First-principles data

Within GGA-PBE, MgZrCu2Sn2 (#122) is found to have a net magnetic moment of 0.00 μB per atom.
Within GGA-PBE, Nb2Ni3Ga (#194) is found to have a bulk modulus of 193 GPa.
K2TlSb (#225) was studied in r2SCAN+rVV10, where its net magnetic moment equals 0.00 μB per atom.
Cs4KMnS4 (#15) was studied in GGA-PBE, where its formation energy equals -1.00 eV per atom.